First-principles data

1. NbGe [P213]: r²SCAN enthalpy of formation -0.39 eV atom⁻¹
2. La2ZnO4 [Pnma]: r²SCAN enthalpy of formation -3.06 eV atom⁻¹
3. fcc Hf: r²SCAN enthalpy of formation 0.09 eV atom⁻¹
4. tetragonal KNbF6 [P4_2/mcm, #132]: r²SCAN enthalpy of formation -3.40 eV atom⁻¹
5. orthorhombic BaLaSi2 [Cmcm, #63]: r²SCAN enthalpy of formation -0.69 eV atom⁻¹
6. Sr2LuBiO6 [P21/c]: r²SCAN enthalpy of formation -2.67 eV atom⁻¹
7. YGa3 [P63/mmc]: r²SCAN enthalpy of formation -0.58 eV atom⁻¹
8. trigonal RaZnO2 [P3_121, #152]: r²SCAN enthalpy of formation -2.16 eV atom⁻¹
9. TaNb2VTe8 [R3m]: r²SCAN+rVV10 enthalpy of formation -0.47 eV atom⁻¹
10. La3Ga8 [Immm]: r²SCAN enthalpy of formation -0.73 eV atom⁻¹
11. RbScO2 [P63/mmc]: r²SCAN enthalpy of formation -2.94 eV atom⁻¹
12. La8Ir5Ag [I-4]: r²SCAN enthalpy of formation -0.70 eV atom⁻¹
13. cubic Ta3In [Pm-3n, #223]: r²SCAN+rVV10 enthalpy of formation 0.06 eV atom⁻¹
14. tetragonal CaBiO2I [I4mm, #107]: r²SCAN+rVV10 enthalpy of formation -2.03 eV atom⁻¹
15. La3BiO6 [Ia-3]: r²SCAN enthalpy of formation -3.06 eV atom⁻¹
16. Pt2Mo-type VNi2 [Immm, #71]: r²SCAN enthalpy of formation -0.23 eV atom⁻¹